[rev-vdW-DF2] AlH(CH3)2 adsorbed on Al-terminated RuAl(100) precovered with 2.5 Me-amd per nm², 1.61 nm² cell, Me-amd: N,N'-dimethylacetamidinate (remark: this method missed its lab check on clean surfaces): adsorption energy (negative if bound) = -1.72 eV
[ωB97M-V//r2SCAN+rVV10] SiH3(NMe2) adsorbed on AlN(10-10), with one F on each top Al and one H on each top N, coverage 1.08 per nm², intact (remark: not checked against measurements): adsorption energy (negative if bound) = -0.56 eV
[rev-vdW-DF2] Al(EtCp)(CH3)2 adsorbed on Al-terminated NiAl(100) (remark: this method missed its lab check; an adsorbate's ring lies on the surface, and has nearly left its metal): adsorption energy (negative if bound) = -2.85 eV, formation energy (against Al(s), CH4(g) and H2(g)) = 5.35 eV
[RPBE//rev-vdW-DF2] Cl adatom on Co/Si-terminated CoSi(100) with 4.3 PF₃ per nm² preadsorbed, 1.17 nm² cell (remark: the same calculation in rev-vdW-DF2 missed its lab check on clean surfaces): adsorption energy (negative if bound) = -2.79 eV, change in adsorption energy from the clean surface (positive if weaker) = 0.22 eV
[r2SCAN+rVV10//rev-vdW-DF2] Sc(Me-amd)3 adsorbed on Al/Sc-terminated Al3Sc(111) precovered with 15.3 Al per nm², 2.03 nm² cell, Me-amd: N,N'-dimethylacetamidinate (remark: the same calculation in rev-vdW-DF2 missed its lab check on clean surfaces; the surface itself rearranges; the layer rearranges into a higher form than its reference, and a lower one may exist): adsorption energy (negative if bound) = -2.98 eV
[rev-vdW-DF2] O₃ on (111)-oriented rhodium with a preadsorbed MeCp density of 1.9 × 10¹⁴ cm⁻², 1.57 nm² cell (remark: this method missed its lab check on clean surfaces; an adsorbed state may be short-lived; it may split as it lands): adsorption energy (negative if bound) = -2.94 eV
[r2SCAN+rVV10//rev-vdW-DF2] Co(tmeda)Cl2 adsorbed on Si-terminated CoSi2(111) precovered with 2.7 N(CH3)2 per nm², 1.49 nm² cell, tmeda: tetramethylethylenediamine (remark: the same calculation in rev-vdW-DF2 missed its lab check on clean surfaces; a bond is so stretched that an adsorbate may be little more than its pieces; includes a transfer of charge that depends on the cell, and is probably overstated): adsorption energy (negative if bound) = -1.62 eV
[RPBE//rev-vdW-DF2] single F atom bound to the Al/Rh-terminated RhAl(110) slab already bearing 3.0 Cl adatoms per nm², 1.01 nm² cell (remark: the same calculation in rev-vdW-DF2 missed its lab check on clean surfaces): adsorption energy (negative if bound) = -4.38 eV, change in adsorption energy from the clean surface (positive if weaker) = -0.08 eV
[HSE06-D3//r2SCAN+rVV10] MgCp2 adsorbed on hydroxylated bixbyite In2O3(111), with 3.4 bridging OH per nm², coverage 0.56 per nm², intact (remark: not checked against measurements; partly dissociated, with a bond stretched by over 18%; a bond of the surface opens): adsorption energy (negative if bound) = -1.61 eV
[RPBE//rev-vdW-DF2] NH₃ on Cl-precovered Ru(0001) (5.9 Cl/nm²), 1.02 nm² cell (remark: the same calculation in rev-vdW-DF2 missed its lab check on clean surfaces): adsorption energy (negative if bound) = -0.87 eV, change in adsorption energy from the clean surface (positive if weaker) = -0.23 eV
[optB88-vdW//rev-vdW-DF2] WOCl₄ on Si-terminated tetragonal WSi₂(112) with 14.5 preadsorbed Si atoms/nm², 1.24 nm² cell (remark: the same calculation in rev-vdW-DF2 missed its lab check on clean surfaces; the surface itself rearranges; the layer rearranges into a lower form than its reference; the search may have missed a lower arrangement of the layer): adsorption energy (negative if bound) = -1.93 eV
[RPBE//rev-vdW-DF2] IrCp(CO)2 adsorbed on Ir(211) precovered with 7.7 O per nm², 1.82 nm² cell (remark: the same calculation in rev-vdW-DF2 missed its lab check on clean surfaces; an adsorbed state may be short-lived): adsorption energy (negative if bound) = 0.78 eV
[RPBE//rev-vdW-DF2] SiCl₂I₂/NiSi(010) (Ni/Si-terminated, axis convention b < a < c) (remark: the same calculation in rev-vdW-DF2 missed its lab check): adsorption energy (negative if bound) = 0.32 eV, formation energy (against HCl(g), SiH4(g), HI(g) and H2(g)) = -2.17 eV
[HSE06-D3//r2SCAN+rVV10] MoCl₅ precursor or reactant on an unpassivated monoclinic HfO₂(001) surface, coverage 0.95 per nm², intact (remark: not checked against measurements; the surface is metastable, as it has a lower form): adsorption energy (negative if bound) = -3.98 eV
[RPBE//rev-vdW-DF2] PtF₄ on the Si-terminated PtSi(011) surface (axes b < a < c) with a precoverage of 12.7 Pt per nm², 1.58 nm² cell (remark: the same calculation in rev-vdW-DF2 missed its lab check on clean surfaces; the surface itself rearranges; the layer rearranges into a lower form than its reference; an adsorbed state may be short-lived; the layer is metastable): adsorption energy (negative if bound) = -2.56 eV, change in adsorption energy from the clean surface (positive if weaker) = 1.92 eV
[r2SCAN+rVV10] Hf(NMe2)4 adsorbed on Pt(111), with a quarter layer of O in fcc hollows (2×2), coverage 0.94 per nm², intact (remark: not checked against measurements; partly dissociated, with a bond stretched by over 18%; at best metastable, as a reacted form is lower in r2SCAN+rVV10; a bond of the surface opens): adsorption energy (negative if bound) = -3.27 eV